First-principles data

- Ni3Au4 (space group I4/mmm, #139), Ga_Au center (13-fold site), 1 out of 20: r2SCAN meta-GGA (remark: doubtful) spin polarization P close to the Fermi level -7.75 %
- Ti2Co3Ni (space group R-3m, #166), Sc_Ti center, 1 out of 8: MVS spin polarization P close to the Fermi level -35.16 %, total magnetization of the cell 12.21 μ_B, maximum spin magnetic moment on a single atom 1.643 μ_B
- Sc4Rh2CoPd (space group R-3m), neutral Co-on-Pd antisite, 32-atom cell: r2SCAN meta-GGA spin polarization P close to the Fermi level 18.20 %, maximum spin magnetic moment on a single atom 1.400 μ_B
- Zr5MnSb3 (space group P6_3/mcm, #193), W_Zr center (8-fold site), 1 out of 20: GGA-PBEsol (remark: doubtful: the cells may be in different spin or electronic states, so their differences needn't come from the stated change) spin polarization P close to the Fermi level -2.31 %, total magnetization of the cell 4.972 μ_B, maximum spin magnetic moment on a single atom 2.534 μ_B
- Hf2Mn3Fe (space group R-3m, #166), Mn_Fe^{0} center, calculated in a cell of 24 atoms: HSE06 hybrid DFT spin polarization P close to the Fermi level -1.27 %, total magnetization of the cell 41.67 μ_B, maximum spin magnetic moment on a single atom 3.513 μ_B
- ZrNb4Mn5 (space group P4/mmm, #123), (110)-oriented surface, 4.3 Å thick layer: DFT-LDA spin polarization P close to the Fermi level -32.04 %, maximum spin magnetic moment on a single atom 1.547 μ_B
- VSnPt2Se8 (space group C2/m, #12): BEEF-vdW (remark: doubtful: differences from other cells or methods may come from unequal k-meshes, smearings or other settings) spin polarization P close to the Fermi level 47.58 %
- BaIrO5 (space group P-1, #2), Ni_Ir center, 1 out of 4: r2SCAN meta-GGA spin polarization P close to the Fermi level -26.91 %, total magnetization of the cell 2.836 μ_B, maximum spin magnetic moment on a single atom 0.786 μ_B